Simulation summary

compound, case, method, Ir IAO atomic charge [e], mean IAO charge per ammine ligand [e], mean net charge per inner-sphere water molecule in the intrinsic atomic orbital basis [e], charge of the most positive hydrogen atom in the intrinsic atomic orbital basis [e]
[Ir(NH3)2(H2O)4]³⁺(aq), "six-coordinate octahedral, total spin 0", ωB97M-V/SMD//B3LYP-D4 with no outer waters, 1.30, 0.37, 0.24, 0.457